## SbS in P-3m1
r2SCAN+rVV10 results
plasma frequency: 0.65 eV
rms Fermi velocity: 3.11 ×10⁵ m/s
resistivity times mean free path: 412 ×10⁻¹⁶ Ω m²
lowest plasma frequency: 0.09 eV
highest plasma frequency: 0.79 eV
resistivity times mean free path along best axis: 277 ×10⁻¹⁶ Ω m²